Calculated properties

SG4 predicts that the (11-20) surface of Ba2In6Sn [P-3m1] (13.5 Å film) has a density of states N(E) averaged over approximately EF ± 0.2 eV of 0.451 states/eV per atom. DFT (LDA) gives the (11-20) surface of MoMnGaC [P-3m1] (7.4 Å film) a density of states N(E) averaged over approximately EF ± 0.2 eV of 0.620 states/eV per atom, a spin polarisation in the vicinity of the Fermi level of -14.44 % and a maximum site-projected spin moment of 3.220 μB. DFT (LDA) gives an orthorhombic UFe2CSi(100) slab [Cmcm] (7.3 Å film) a density of states N(E) averaged over approximately EF ± 0.2 eV of 1.444 states/eV per atom, a spin polarisation in the vicinity of the Fermi level of 30.11 % and a maximum site-projected spin moment of 1.532 μB. DFT (r2SCAN) gives a monoclinic Pt2NiCuAl6(010) slab [Cm] (4.1 Å film) (remark: doubtful) a density of states N(E) averaged over approximately EF ± 0.2 eV of 0.443 states/eV per atom. DFT (LDA) predicts that the (11-20) surface of Ti4GaC2S [P-6m2] (6.2 Å film) has a density of states N(E) averaged over approximately EF ± 0.2 eV of 0.597 states/eV per atom. r2SCAN+SOC gives ScMo5 [Cmmm] a density of states N(E) averaged over approximately EF ± 0.2 eV of 0.553 states/eV per atom. HSEsol gives a hexagonal MgNi2In(10-10) slab [P63/mmc] (11.1 Å film) a density of states N(E) averaged over approximately EF ± 0.2 eV of 0.479 states/eV per atom. WC predicts that an orthorhombic Pt5NiGe3(010) slab [Amm2] (5.8 Å film) has a density of states N(E) averaged over approximately EF ± 0.2 eV of 0.520 states/eV per atom. r2SCAN+D3(BJ) gives a tetragonal NbRh(101) slab [P4/mmm] (6.8 Å film) a density of states N(E) averaged over approximately EF ± 0.2 eV of 1.116 states/eV per atom. optB88-vdW gives a hexagonal Mg6RhBi2(10-10) slab [P-62m] (21.1 Å film) a density of states N(E) averaged over approximately EF ± 0.2 eV of 0.262 states/eV per atom. DFT (r2SCAN) gives a tetragonal Ba2La4As3N2(101) slab [I4/mmm] (4.8 Å film) a density of states N(E) averaged over approximately EF ± 0.2 eV of 0.475 states/eV per atom. DFT (LDA) gives a hexagonal Zr6CuAs2(10-10) slab [P-62m] (12.8 Å film) a density of states N(E) averaged over approximately EF ± 0.2 eV of 1.033 states/eV per atom. DFT (PBEsol) gives hexagonal Ga3Bi [P63/mmc] (remark: doubtful) a density of states N(E) averaged over approximately EF ± 0.2 eV of 0.388 states/eV per atom. hybrid DFT (HSE06) gives a monoclinic Zr2NiSi2(010) slab [C2/m] (7.7 Å film) a density of states N(E) averaged over approximately EF ± 0.2 eV of 0.454 states/eV per atom. DFT (r2SCAN) predicts that a (110) thin film of Co2PtNi2 (about 7 Å thick (on the ordered crystal's own axes), with Mn for the outermost Pt) has a density of states N(E) averaged over approximately EF ± 0.2 eV of 0.808 states/eV per atom, a spin polarisation in the vicinity of the Fermi level of -63.17 % and a maximum site-projected spin moment of 4.204 μB. HSE12s predicts that the (001) surface of PtCu2 [I41/amd] (11.1 Å film) has a density of states N(E) averaged over approximately EF ± 0.2 eV of 0.270 states/eV per atom. HSE12 gives a rhombohedral ScPd4Ga2Al(10-10) slab [R-3m] (6.3 Å film) a density of states N(E) averaged over approximately EF ± 0.2 eV of 0.336 states/eV per atom. optPBE-vdW predicts that a trigonal Ca2IrZn6(0001) slab [P-3m1] (17.9 Å film) has a density of states N(E) averaged over approximately EF ± 0.2 eV of 0.488 states/eV per atom. SG4 predicts that Sr2Ca6Ir [Fm-3m] (remark: doubtful) has a density of states N(E) averaged over approximately EF ± 0.2 eV of 0.718 states/eV per atom. DFT (LDA) predicts that a tetragonal CoGaGe(100) slab [P4/nmm] (3.9 Å film) has a density of states N(E) averaged over approximately EF ± 0.2 eV of 1.102 states/eV per atom. DFT (r2SCAN) predicts that a monoclinic Hf2NbWC4(010) slab [C2/m] (7.9 Å film) has a density of states N(E) averaged over approximately EF ± 0.2 eV of 0.362 states/eV per atom. DFT (r2SCAN) predicts that RhB [P63/mmc] has a density of states N(E) averaged over approximately EF ± 0.2 eV of 0.125 states/eV per atom. DFT (PBEsol) gives monoclinic Zr2Ti2N3 [C2/m] a density of states N(E) averaged over approximately EF ± 0.2 eV of 0.471 states/eV per atom, a shear modulus (VRH average) of 126.9 GPa, an isotropic Young's modulus in the Voigt–Reuss–Hill (VRH) scheme of 319.2 GPa, a Poisson's ratio (Voigt–Reuss–Hill average) of 0.258, a longitudinal sound speed in the polycrystalline material of 7.867 km/s and an isotropic aggregate VS of 4.492 km/s. DFT (PBEsol) predicts that a (100) film of CaNiPN (about 7 Å thick (on the ordered crystal's own axes)) has a density of states N(E) averaged over approximately EF ± 0.2 eV of 0.435 states/eV per atom.